Task: estimate the r2SCAN+rVV10 result for Br$_{2}$Fe$_{2}$S in C2.
Answer: volume 24.7 Å³/atom

Q: What does r2SCAN0 give for Cl$_{4}$Li$_{2}$Mg in Imma?
A: The volume is 19.9 Å³/atom.

Task: estimate the r2SCAN+rVV10 result for CCu$_{3}$LaO$_{5}$ in P2$_{1}$/c.
Answer: volume 12.3 Å³/atom

Q: What does r2SCAN meta-GGA give for PmUSn3 in Immm?
A: The volume is 27.7 Å³/atom.